* monoclinic InGaZnO$_{4}$ (P2/m), complex of a nitrogen substitutional on oxygen and an oxygen-site vacancy, ordered alloy: HSE06 (remark: the host may rearrange around N_O–v_O(+7); N_O–v_O(+7) may not be converged; N_O–v_O(+6) may not be converged) transition level above valence band (+7/+6) 0.14 eV, transition level below conduction band (+7/+6) 2.84 eV
* trigonal Ba$_{2}$H$_{3}$I (P-3m1), (10-10) slab, terminated by half a layer of HI over BaH, from the bulk band edges: r²SCAN electron affinity 1.9 eV
* hexagonal CrN (P6$_{3}$/mmc), (10-10) slab, terminated by N over 2 Cr: r²SCAN outer atoms move out from slab middle (N) -0.14 Å
* monoclinic HfO2 (P21/c), C on Hf's site: DD-RSH-CAM transition level above valence band (-2/-4) 5.70 eV, transition level below conduction band (-2/-4) 1.17 eV
* GdV$_{x}$Ti$_{1-x}$O$_{3}$ (x = 0.625) (Pnma), random-alloy phase: r²SCAN+U mean sizes of spin moments in atomic spheres (Gd) 6.82 μB, mean sizes of spin moments in atomic spheres (V) 1.83 μB, mean sizes of spin moments in atomic spheres (Ti) 0.12 μB
* CuAu-ordered In$_{0.5}$Ga$_{0.5}$P, oxygen substitutional on phosphorus, at the chemical potential limit most favorable to the defect: r²SCAN with HSE06 band edges (remark: further charges may be stable) formation energy with Fermi level in mid gap 1.90 eV
* monoclinic MgGa$_{2}$S$_{4}$ (C2/c), (100) slab, terminated by S over half a layer of S, S, Ga, 2 Ga, half a layer of S and 2 S: r²SCAN surface energy 0.3 J/m²
* tetragonal Ba$_{2}$FeO$_{3}$Br (P4/nmm): r²SCAN+U+rVV10 formation energy -2.5 eV per atom